First-principles data

[PET-MAD-S 1.6 (machine-learned potential)] CsTlSe2 [I4/mcm]: second-order elastic constant C44 = 9.73 GPa, maximum phonon frequency at Γ (simulation cell) = 191.6 cm^-1, ν_VRH = 0.255, longitudinal wave velocity of the polycrystalline aggregate = 2.485 km s⁻¹, transverse elastic wave velocity in the polycrystal = 1.426 km s⁻¹, Debye temperature from elastic wave velocities = 144.4 K
[PET-OMAD-S+D3(BJ) (machine-learned potential)] Al5InPAs5 [R3]: second-order elastic constant C44 = 28.00 GPa, maximum phonon frequency at Γ (simulation cell) = 414.2 cm^-1, energy of mixing ΔE_mix (reference states: In6PAs5 and Al6PAs5, both in space group R3) = 4.230 meV/atom, ν_VRH = 0.298, estimated Vickers hardness (empirical correlation) = 5.107 GPa, longitudinal wave velocity of the polycrystalline aggregate = 5.409 km s⁻¹
[SevenNet-l3i5 (machine-learned potential)] tetrapalladium sulfide (Pd4S) [P-421c]: second-order elastic constant C44 = 27.48 GPa, ν_VRH = 0.395, longitudinal wave velocity of the polycrystalline aggregate = 4.338 km s⁻¹, transverse elastic wave velocity in the polycrystal = 1.811 km s⁻¹, Debye temperature from elastic wave velocities = 245.5 K
[EAM (force field)] TiCoAl2 [R3m] (remark: doubtful: it relaxed to a cell whose proportions differ from the given one's by over 8%): second-order elastic constant C44 = 32.42 GPa, ν_VRH = 0.316, longitudinal wave velocity of the polycrystalline aggregate = 5.742 km s⁻¹, transverse elastic wave velocity in the polycrystal = 2.979 km s⁻¹, Debye temperature from elastic wave velocities = 397.9 K
[EAM (force field)] Co6Pd [P-3m1]: second-order elastic constant C44 = 55.75 GPa, ν_VRH = 0.355
[SevenNet-0 (machine-learned potential)] Mg4Zn3NiO8 [P3m1]: second-order elastic constant C44 = 39.03 GPa, maximum phonon frequency at Γ (simulation cell) = 521.5 cm^-1, ν_VRH = 0.351, longitudinal wave velocity of the polycrystalline aggregate = 6.413 km s⁻¹, transverse elastic wave velocity in the polycrystal = 3.071 km s⁻¹, Debye temperature from elastic wave velocities = 446.2 K
[EAM (force field)] Ti3Mo2Al [P4/mmm] (remark: doubtful: it relaxed to a cell whose proportions differ from the given one's by over 8%): second-order elastic constant C44 = 77.45 GPa, ν_VRH = 0.318, longitudinal wave velocity of the polycrystalline aggregate = 5.810 km s⁻¹, transverse elastic wave velocity in the polycrystal = 3.001 km s⁻¹, Debye temperature from elastic wave velocities = 390.0 K
[r²SCAN] Rb2MgMnF6 [P4/mmm] (remark: not the ground state): second-order elastic constant C44 = 40.25 GPa, maximum local spin moment = 4.618 Bohr magnetons, ν_VRH = 0.267, longitudinal wave velocity of the polycrystalline aggregate = 5.531 km s⁻¹, transverse elastic wave velocity in the polycrystal = 3.121 km s⁻¹, Debye temperature from elastic wave velocities = 426.8 K
[SevenNet-l3i5 (machine-learned potential)] Ti2MoNi [P4/mmm]: second-order elastic constant C44 = 52.63 GPa, ν_VRH = 0.368, longitudinal wave velocity of the polycrystalline aggregate = 5.879 km s⁻¹, transverse elastic wave velocity in the polycrystal = 2.684 km s⁻¹, Debye temperature from elastic wave velocities = 367.6 K
[PET-OMat-S (machine-learned potential)] Y3Si2 [P4/mbm]: second-order elastic constant C44 = 61.09 GPa, ν_VRH = 0.262
[PET-OMat-S (machine-learned potential)] TaAlN2 [P3m1]: second-order elastic constant C44 = 101.3 GPa, ν_VRH = 0.301, longitudinal wave velocity of the polycrystalline aggregate = 6.510 km s⁻¹, transverse elastic wave velocity in the polycrystal = 3.471 km s⁻¹, Debye temperature from elastic wave velocities = 506.0 K
[EAM (force field)] NiAg2Cu4 [I4mm] (remark: doubtful: it relaxed to a cell whose proportions differ from the given one's by over 8%): second-order elastic constant C44 = 61.74 GPa, ν_VRH = 0.372, longitudinal wave velocity of the polycrystalline aggregate = 4.066 km s⁻¹, transverse elastic wave velocity in the polycrystal = 1.836 km s⁻¹, Debye temperature from elastic wave velocities = 258.0 K